According to HSE06, Sb substituting for Se in a sheet of CrSeBr (1 in 12) has a substitution energy E_sub of 2.37 eV.

At the LAK level, MgCdCu3Si (No. 186) (remark: doubtful) shows an average DOS within approximately ±0.4 eV of the Fermi level of 0.212 states/eV per atom.

According to PBEsol, Y substituting for Lu in La2LuScO6 (P-6m2) (1 in 4) has a calculated widest DOS gap near the Fermi level EF of 3.162 eV and a calculated HOMO-LUMO gap of 3.162 eV.

According to mBEEF, SrAgAl6 (No. 123) has an average DOS within approximately ±0.4 eV of the Fermi level of 0.261 states/eV per atom.

According to PBEsol, niobium replacing silicon (Nb(Si)) in linzhiite (iron disilicide) (1 in 16) has a substitution energy E_sub of 1.45 eV.

At the vdW-DF3-opt2 level, Ta3NbRu2 (Amm2) shows a ΔE_mix vs. I4/mmm Ta2Ru and I4/mmm Nb2Ru of -1.815 meV/atom.

At the LDA level, the Pb5S3Se2(110) surface (No. 12) (8.0 Å film) shows a CBM depth below vacuum of 3.96 eV.

According to r2SCAN, As substituting for Bi in BiGaO3 (Pcca) (1 in 8) has a unit-cell edge length a of 5.406 Å, a b-axis lattice constant of 5.108 Å, a unit cell dimension c of 9.951 Å, an avg. dopant–NN distance (4 neighbors) of 1.989 Å and a relative change in volume per atom of -1.274 %.

According to PBEsol, the (100) surface of Cu2Sb-type MnAlGe (P4/nmm) (3.8 Å film) has a work function Φ of 4.53 eV.

According to SevenNet-l3i5 (machine-learned potential), Ta3MoAsP3 (No. 38) has a heat of formation of -0.79 eV/atom.

According to HSE06, the Cu2HgGeSe2Te2(110) surface (No. 42) (11.9 Å film) has a calculated E_gap of 0.35 eV.

According to r2SCAN, Pd3AgCu2 (No. 164) has a unit-cell edge length a of 2.751 Å and a unit cell dimension c of 13.03 Å.

According to rVV10, Ge3Sb2SeTe5 (P1) (remark: doubtful) has an average DOS within approximately ±0.4 eV of the Fermi level of 0.279 states/eV per atom.

At the rev-vdW-DF2 level, ZrScCo4Al2 (No. 123) shows a calculated E_gap of 0.00 eV.

At the PBEsol level, a film with its surfaces parallel to the (110) planes of Sr5MgIn4 (about 9 Å thick) shows a unit-cell edge length a of 5.719 Å, a b-axis lattice constant of 19.94 Å, an average nearest-neighbour interatomic distance of 3.425 Å and a thickness excluding van der Waals radii of 5.803 Å.

According to MACE-MPA-0 (machine-learned potential), the (100) surface of Tl5Br4I (C2/m) (20.3 Å film) has a γ_surf of 0.16 J/m².

At the r2SCAN level, the (0001) surface of Au2Ga2Sb (P63/mmc) (6.4 Å film) shows an average DOS within approximately ±0.2 eV of the Fermi level of 0.363 states/eV per atom.

According to TASK, silicon replacing boron (Si(B)) (5-fold site) in cesium octahydridotriborate (CsB3H8) (No. 63) (1 in 18) has a M_tot per cell of 1.011 μ_B and a maximum site-projected spin moment of 0.194 μ_B.

According to BLYP, iron replacing tungsten (Fe(W)) (next to 7 Ta and 7 W) in Ta7W5 (No. 65) (1 in 10) has an average DOS within approximately ±0.4 eV of the Fermi level of 0.769 states/eV per atom.

At the LDA level, hafnium replacing indium (Hf(In)) in chalcopyrite copper indium ditelluride (1 in 8) (remark: doubtful: it includes the strain energy of another functional's geometry) shows a substitution energy E_sub of 0.77 eV.

According to r2SCAN, aluminum replacing lead (Al(Pb)) in Ra2PbTeO6 (No. 225) (1 in 4) (remark: doubtful) has a substitution energy E_sub of -0.68 eV.

According to r2SCAN, neutral interstitial hydrogen (H(i)) in LiOsCl6 (No. 12) (32-atom cell, from the pure elements) (remark: doubtful: it includes the strain energy of another functional's geometry) has a formation enthalpy of -0.13 eV.

According to HISS, the FrInO2(110) surface (No. 122) (6.7 Å film) has a valence band maximum below the vacuum level of 5.72 eV.

According to PET-OMAD-S (machine-learned potential), a (100)-oriented surface of rubidium silver bismuth chloride (Rb2AgBiCl6) (No. 87) (3.7 Å film) has a γ_surf of 0.22 J/m².